formula; symmetry; method; result
KLiGa2Br8; R-3, rhombohedral; r²SCAN+rVV10; "mn* parallel to the (001) plane 0.46 mₑ; effective electron mass in the c direction 0.68 mₑ"
CdAu2F8; P4/mcc, tetragonal; r2SCAN; "mn* parallel to the (001) plane 2.5 mₑ; effective electron mass in the c direction 0.96 mₑ"
C15H14Cl2FNO3; P-1, triclinic; r²SCAN+rVV10; "me* at 5° from [110] 7.0 mₑ; me* at 4° from [1−1−1] 47 mₑ"
SrMg2MnSe4; Cmcm, orthorhombic; r2SCAN; "electron effective mass me* along the a direction 0.84 mₑ; electron m* (∥ b) 1.8 mₑ; effective electron mass in the c direction 2.0 mₑ"
GaRhMoO6; P42nm, tetragonal; r2SCAN; "mn* parallel to the (001) plane 1.3 mₑ; effective electron mass in the c direction 1.4 mₑ"
Cs2TlSb; P21/m; r²SCAN+rVV10; "electron m* (∥ b) 0.67 mₑ; me* at 15° from [101] 0.93 mₑ; me* at 6° from [10−1] 1.5 mₑ"
K2Sn(AsO4)2; P-3, trigonal; r2SCAN; "mn* parallel to the (001) plane 0.49 mₑ; effective electron mass in the c direction 0.67 mₑ"
Na2RhH2F8; C2/m; r2SCAN; "electron m* (∥ b) 36 mₑ; effective mass of electrons at an angle of 17° to the normal of the ab plane 47 mₑ"
GeSi; P21, monoclinic; r2SCAN; "electron effective mass me* along the a direction 0.22 mₑ; electron m* (∥ b) 0.22 mₑ; effective electron mass in the c direction 0.92 mₑ"
Yb(CH3ON)2(HCO2)3; C2; r2SCAN; electron m* at 3° relative to the a axis 24 mₑ
KNa2TlF6; R3; r2SCAN; "mn* parallel to the (001) plane 0.91 mₑ; effective electron mass in the c direction 0.92 mₑ"
C16H9N3O2; Cc, monoclinic; r²SCAN+rVV10; "effective electron mass in the c direction 2.8 mₑ; electron m* (∥ b) 3.4 mₑ"